Computed values

[PET-OMat-S (machine-learned potential)] monoclinic K2Pb2Se5 [C2/c] (remark: without LO-TO splitting): highest zone-center phonon frequency = 213 cm⁻¹
[PBEsol] YVO3 [Imma], -2% uniaxial strain along [010]: density of states within about 0.2 eV of the Fermi level = 0.547 states/eV per atom, spin polarisation near the Fermi level = 97.47 %, largest spin moment on one atom = 1.754 μB, energy relative to the unstrained cell = 3.267 meV/atom, uniaxial stress, positive in tension = -4.508 GPa [experiment: unstrained YVO3 (phase not stated): ordered moment = 1 μB (for V, C-type phase between 77 and 116 K, noncollinear, neutron scattering)]